Computed values

Calculations on tetragonal Mo13Nb2Ta (space group P4/mmm, No. 123) with r²SCAN+D3(BJ)-ATM yield an energy of mixing from Nb3Mo13 and Ta3Mo13 in the Pm-3m structure of -0.059 meV/atom.